## Ga₃N₂P in No. 156
r2SCAN+D3(BJ) results
remark: doubtful: it includes the strain energy of another functional's geometry
formation energy per atom: -0.40 eV atom⁻¹

## Sr₄Bi₂O in No. 139
PBEsol results
remark: doubtful: it includes the strain energy of another functional's geometry
formation energy per atom: -1.53 eV atom⁻¹

## Pb3ZrTi2O9 in Pm
RPBE results
remark: doubtful: it includes the strain energy of another functional's geometry
formation energy per atom: -2.24 eV atom⁻¹

## TiNi₂Sb in No. 194
PBEsol results
formation energy per atom: -0.47 eV atom⁻¹

## ordered W₀.₅Mo₀.₅N in No. 25
PBE+SOC results
remark: doubtful: it includes the strain energy of another functional's geometry
formation energy per atom: -0.20 eV atom⁻¹

## MoSiC₂ in No. 156, P3m1 ordered phase, 12% dissimilar pairs
revPBE results
remark: doubtful: it includes the strain energy of another functional's geometry
formation energy per atom: 0.12 eV atom⁻¹

## B2 CaPd
PBEsol results
formation energy per atom: -0.61 eV atom⁻¹

## HgZn₅S₄Se₂ in No. 8
PBE results
formation energy per atom: -0.66 eV atom⁻¹

## ordered Sc₀.₅In₀.₅N in No. 59
PBE results
formation energy per atom: -0.77 eV atom⁻¹

## magnesium metasilicate (MgSiO₃) in No. 160
rev-vdW-DF2 results
formation energy per atom: -2.20 eV atom⁻¹
experiment: MgSiO3 (enstatite, Pbca): formation enthalpy = -1545.6 kJ/mol (298.15 K)

## EuPtAlGe2 in Imm2
PBEsol results
formation energy per atom: -0.79 eV atom⁻¹

## AgSnN in No. 186
PET-OMat-S (machine-learned potential) results
formation energy per atom: 0.40 eV atom⁻¹

## CoMn in No. 59
r2SCAN results
remark: doubtful: it includes the strain energy of another functional's geometry
formation energy per atom: 0.45 eV atom⁻¹

## ordered Ge₀.₆₂₅Sn₀.₃₇₅ in No. 25
PBEsol results
formation energy per atom: 0.04 eV atom⁻¹

## TiTaCo₃Al₃ in No. 25
revPBE results
remark: doubtful: it includes the strain energy of another functional's geometry
formation energy per atom: -0.18 eV atom⁻¹

## Pb2CuWSe6 in I4/m
PBE results
remark: doubtful: it includes the strain energy of another functional's geometry
formation energy per atom: -0.15 eV atom⁻¹

## Sc₂CuSnN₄ in No. 187
PBEsol results
formation energy per atom: -0.60 eV atom⁻¹

## WTi3Si4 in Pmm2
r2SCAN results
formation energy per atom: -0.36 eV atom⁻¹

## ordered Hf₀.₂₅Zr₀.₇₅SiO in No. 107
r2SCAN results
formation energy per atom: -1.96 eV atom⁻¹

## O-form phosphorus pentoxide
PBE+D3 results
formation energy per atom: -1.81 eV atom⁻¹
experiment: formation enthalpy = -3096 kJ/mol for P4O10 (orthorhombic, 298 K)

## ordered CdSe₀.₂₅Te₀.₇₅ in No. 115
PBEsol+D3(BJ) results
remark: doubtful: it includes the strain energy of another functional's geometry
formation energy per atom: -0.31 eV atom⁻¹

## ordered ReS₁.₅Se₀.₅ in No. 156
LDA results
formation energy per atom: -0.50 eV atom⁻¹

## Ta₆NbC₇ in No. 166
PBE results
remark: doubtful: it includes the strain energy of another functional's geometry
formation energy per atom: -0.68 eV atom⁻¹

## ordered In₀.₇₅Ga₀.₂₅Se₀.₇₅S₀.₂₅ in No. 156
PBE+D3(BJ) results
formation energy per atom: -0.51 eV atom⁻¹

## TiWRu₂ in No. 123
PBEsol results
formation energy per atom: -0.26 eV atom⁻¹

## PbSiGe₂ in No. 156
LDA results
remark: doubtful: it includes the strain energy of another functional's geometry
formation energy per atom: 0.28 eV atom⁻¹

## ordered Zr₀.₂₅Hf₀.₇₅Si in No. 36
MACE-MPA-0 (machine-learned potential) results
formation energy per atom: -0.86 eV atom⁻¹

## ordered GaP₀.₂₅As₀.₅Sb₀.₂₅ in No. 8
optB86b-vdW results
remark: doubtful: it includes the strain energy of another functional's geometry
formation energy per atom: -0.25 eV atom⁻¹

## Sr₂ZrGeO₆ in No. 225
revPBE results
formation energy per atom: -2.61 eV atom⁻¹

## Cu4GeSiSb4 in Amm2
PBE results
formation energy per atom: 0.31 eV atom⁻¹

## K₄TeO₅ in No. 2
SevenNet-0 (machine-learned potential) results
formation energy per atom: -1.48 eV atom⁻¹

## TiVGe in No. 62
PBE results
formation energy per atom: -0.55 eV atom⁻¹